[r2SCAN] Ca2Pd3 (Cmce), (110) surface, 4.7 Å film: mean distance to the nearest neighbour = 2.717 Å, distance between the film's outermost nuclei = 3.599 Å, shortest distance between two atoms = 2.584 Å
[PET-MAD-S 1.6 (machine-learned potential)] FrCsAu6Se4 (C2/m): energy of formation = -0.5 eV per atom
[PBEsol] NbPd14Ag (P4/mmm): density of states within about 0.4 eV of the Fermi level = 1.112 states/eV per atom
[r2SCAN] In3GaAl3N7 (Cm), substitutional P on the N site (site 7 of 7), 1/21 substitution: computed widest gap near the Fermi level = 0.915 eV, computed gap between filled and empty levels = 0.915 eV
[PBEsol] Pt3NiCuAl3 (R3), neutral Pt-on-Ni antisite defect, 32-atom host supercell, chemical potentials taken from the elemental phases: defect formation energy = -0.8 eV
[r2SCAN] Heusler TiCu2Al, substitutional vanadium on the Ti site, 25% V-doped: density of states within about 0.4 eV of the Fermi level = 0.436 states/eV per atom, spin polarisation near the Fermi level = 24.73 %, largest spin moment on one atom = 2.184 μB
[HSE06] FeCoAl (P3m1), neutral Fe-on-Co antisite defect (8-fold site), supercell size: 36 atoms (remark: doubtful: a reported test of magnetic order or of stability may not show what is said of it): density of states within about 0.4 eV of the Fermi level = 0.261 states/eV per atom, spin polarisation near the Fermi level = -1.76 %, net spin moment of the cell = 47.33 μB
[MS-B86bl] ZnGeO3 (100) surface (Pnma), d_slab = 7.6 Å (remark: doubtful: it includes the strain energy of another functional's geometry): surface energy = 0.8 J/m²